AgAl6Sn (P4/mmm) by DFT-PBEsol (remark: doubtful) → density of states within about 0.2 eV of the Fermi level 0.436 states/eV per atom
Ta3AgAu2Zn6 (Cmmm) by DFT (LDA) → density of states within about 0.4 eV of the Fermi level 0.381 states/eV per atom
AgAu3Hg4S4 (P-1), +3% biaxial strain in the (100) plane by SCAN → computed smallest direct gap 1.100 eV
Mg3BN3 (P4/mmm), -2% biaxial strain in the (001) plane by HSE12s → onset of strong absorption (10 per μm) 4.721 eV, reflectance at 589 nm 12.49 %, refractive index at 589 nm 2.090, extinction coefficient at 589 nm 0.070, refractive index at 193 nm 2.205, extinction coefficient at 193 nm 0.439